DFT results

[band alignment (HSE06, as a correction to r²SCAN)] (0001) trigonal LaHfSbO6 surface (P312) (remark: about 1.8 eV more on a face of like energy): HSE06 limiting barrier height for carriers from cubic SiC at the most stable facet = -0.41 eV